Calculated properties

crystal & space group & measured & theory & result \\
\hline
monoclinic Zr8GeSi7 & Pm & - & DFT-PBEsol & shear modulus 97 GPa; Young's modulus 240 GPa \\
orthorhombic gallium aluminum antimonide Ga2Al3Sb5 & Imm2 & - & r²SCAN+rVV10 & shear modulus 33 GPa; Young's modulus 84 GPa \\
trigonal tantalum molybdenum nitride Ta6MoN7 & P31 & - & DFT-r2SCAN & shear modulus 252 GPa; Young's modulus 614 GPa \\
cubic scandium hafnium nitride ScHf3N4 & Pm-3m & - & DFT-r2SCAN & shear modulus 185 GPa; Young's modulus 451 GPa \\
trigonal CsTa6Nb12C9O6 & P-31m & - & DFT-r2SCAN & shear modulus 56 GPa; Young's modulus 146 GPa \\
orthorhombic RhCuAl2 intermetallic & Cmme & - & DFT-r2SCAN & shear modulus 102 GPa; Young's modulus 256 GPa \\
AsS3 & P4132 & - & r²SCAN+rVV10 & shear modulus 1 GPa; Young's modulus 4 GPa \\
hexagonal thulium nickel aluminum silicide Tm3NiAl3Si2 & P-62m & - & DFT-r2SCAN & shear modulus 78 GPa; Young's modulus 187 GPa \\
tetragonal cesium nickel aluminum telluride CsNi16Al10Te2 & P4/mmm & - & DFT-r2SCAN & shear modulus 44 GPa; Young's modulus 115 GPa \\
BiGaTeO6 & P-31c & - & DFT-r2SCAN & shear modulus 70 GPa; Young's modulus 181 GPa \\
LiMgAs & F-43m & - & DFT-r2SCAN & shear modulus 41 GPa; Young's modulus 97 GPa \\
triclinic TiGe6NbMoF24 & P1 & - & r²SCAN+U+rVV10 & shear modulus 10 GPa; Young's modulus 26 GPa \\
tetragonal thorium iron aluminum silicide Th4Fe4AlSi3 & P4mm & - & DFT-r2SCAN & shear modulus 44 GPa; Young's modulus 111 GPa \\
tetragonal La5Ga2Si2O4Cl2 & P-4m2 & - & r²SCAN+rVV10 & shear modulus 39 GPa; Young's modulus 100 GPa \\
cubic scandium hafnium arsenide Sc3HfAs4 & Pm-3m & - & DFT-r2SCAN & shear modulus 70 GPa; Young's modulus 172 GPa \\
rhombohedral LuAg3Sb2S6 & R-3 & - & r²SCAN+rVV10 & shear modulus 10 GPa; Young's modulus 27 GPa \\
Ta3Au & R-3m & - & DFT-r2SCAN & shear modulus 61 GPa; Young's modulus 167 GPa \\
monoclinic magnesium iron oxide MgFeO2 & P21/c & - & r²SCAN+U & shear modulus 97 GPa; Young's modulus 244 GPa \\
hexagonal titanium vanadium arsenide Ti3V2As3 & P63/mcm & - & r²SCAN+rVV10 & shear modulus 33 GPa; Young's modulus 92 GPa \\
rhombohedral lithium magnesium tungsten nitride Li2Mg3W5N10 & R3m & - & DFT-r2SCAN & shear modulus 130 GPa; Young's modulus 328 GPa \\
rhombohedral PrMg2Ni9 intermetallic & R-3m & - & DFT-r2SCAN & shear modulus 67 GPa; Young's modulus 174 GPa \\
AgAl15O24 & R3 & - & DFT-r2SCAN & shear modulus 149 GPa; Young's modulus 372 GPa \\
SrCa2SnTe4 & R-3m & - & r²SCAN+rVV10 & shear modulus 26 GPa; Young's modulus 65 GPa \\
monoclinic scandium titanium carbide Sc4Ti9C11 & C2/m & - & DFT-r2SCAN & shear modulus 132 GPa \\
tetragonal rubidium lanthanum ruthenium arsenide RbLaRu4As4 & P4/mmm & - & DFT-r2SCAN & shear modulus 36 GPa; Young's modulus 92 GPa \\
monoclinic LiAlSi2As4 & Pc & - & DFT-r2SCAN & shear modulus 37 GPa; Young's modulus 92 GPa \\
cubic Co2SiO4 & Fd-3m & Co2SiO4 (phase not stated): shear modulus = 62 GPa (300 K, isotropic average) & r²SCAN+U & shear modulus 90 GPa; Young's modulus 236 GPa \\
Ti2Co3Si & P63/mmc & - & DFT-PBEsol & shear modulus 98 GPa; Young's modulus 257 GPa \\
Zn15SiSe6S10 & R3m & - & r²SCAN+rVV10 & shear modulus 18 GPa; Young's modulus 50 GPa \\
trigonal magnesium zinc oxide Mg2ZnO3 & P-3m1 & - & r²SCAN+rVV10 & shear modulus 107 GPa; Young's modulus 269 GPa \\
CuReO4 & P21/c & - & r²SCAN+U+rVV10 & shear modulus 23 GPa; Young's modulus 62 GPa \\
tetragonal thallium magnesium telluride Tl2Mg5Te8 & I-4m2 & - & r²SCAN+rVV10 & shear modulus 13 GPa; Young's modulus 33 GPa \\